First-principles data

At the r2SCAN level, FrAgCu2S2 in C2/c (C2/c order) shows a crystal density of 4.864 g/cm³, a ⟨dNN⟩ of 2.446 Å, a cell parameter a of 9.489 Å, a b-axis lattice constant of 5.623 Å, a c lattice constant of 13.37 Å and a conventional unit-cell parameter β of 91.12 deg.

At the r2SCAN level, CdSr2MoO5 in Immm shows a crystal density of 5.338 g/cm³, a ⟨dNN⟩ of 2.191 Å, a cell parameter a of 3.997 Å, a b-axis lattice constant of 6.738 Å, a c lattice constant of 10.71 Å and a mean distance d_avg of the 6 nearest atoms from the Mo site of 1.935 Å.

According to r2SCAN, In5P2N2Sb in C2 has a crystal density of 5.810 g/cm³, a ⟨dNN⟩ of 2.328 Å, a cell parameter a of 12.39 Å, a b-axis lattice constant of 5.677 Å, a c lattice constant of 8.826 Å and a conventional unit-cell parameter β of 133.7 deg.

At the r2SCAN level, Al3B5N5As3 in P3m1, trigonal shows a crystal density of 4.066 g/cm³, a ⟨dNN⟩ of 1.784 Å, a cell parameter a of 2.965 Å and a c lattice constant of 23.05 Å.

According to PBEsol, Mg3YTe4 in Cmmm has a crystal density of 5.194 g/cm³, a ⟨dNN⟩ of 2.966 Å, a cell parameter a of 8.595 Å, a b-axis lattice constant of 12.01 Å, a c lattice constant of 4.164 Å and a mean distance d_avg of the 6 nearest atoms from the Mg site of 2.977 Å.

At the r2SCAN level, Hg4STe3 in P-43m, cubic (+1.5% biaxial strain parallel to (001)) shows a crystal density of 7.577 g/cm³, a ⟨dNN⟩ of 2.714 Å, a distance from sulfur to the closest atom in its first coordination shell of 2.636 Å, a longest S bond length in the first coordination shell of 2.636 Å and a strain perpendicular to the (001) plane of -2.208 %.

At the PBEsol level, GdAgGe in P63/mmc shows a crystal density of 8.919 g/cm³, a ⟨dNN⟩ of 2.758 Å, a cell parameter a of 4.432 Å, a c lattice constant of 7.391 Å and a mean distance d_avg of the 3 nearest atoms from the Ag site of 2.559 Å.

At the r2SCAN level, W3GaC2 in P63/mmc, hexagonal shows a crystal density of 14.39 g/cm³, a ⟨dNN⟩ of 2.232 Å, a cell parameter a of 3.070 Å, a c lattice constant of 18.24 Å and a mean radius of the first coordination shell around the tungsten site of 2.149 Å.

At the HSE06 level, NaBiW2Se8 in C2/m, monoclinic shows a crystal density of 6.361 g/cm³, a ⟨dNN⟩ of 2.475 Å, a cell parameter a of 12.83 Å, a b-axis lattice constant of 13.84 Å, a c lattice constant of 9.041 Å and a conventional unit-cell parameter β of 126.8 deg.

At the rVV10 level, NbMn2Te6 in C2/m, monoclinic shows a crystal density of 6.625 g/cm³, a ⟨dNN⟩ of 2.679 Å, a cell parameter a of 16.36 Å, a b-axis lattice constant of 3.760 Å, a c lattice constant of 8.403 Å and a conventional unit-cell parameter β of 110.1 deg.

According to r2SCAN, NbV3Co4Si4 in Pm has a crystal density of 6.769 g/cm³, a ⟨dNN⟩ of 2.330 Å, a cell parameter a of 6.011 Å, a b-axis lattice constant of 3.549 Å, a c lattice constant of 6.828 Å and a conventional unit-cell parameter β of 90.35 deg.

At the r2SCAN level, Hf3Ru2Ni in I4/mmm, tetragonal (I4/mmm ordering, 56% unlike pairs) shows a crystal density of 13.30 g/cm³, a ⟨dNN⟩ of 2.755 Å, a cell parameter a of 4.529 Å and a c lattice constant of 19.39 Å.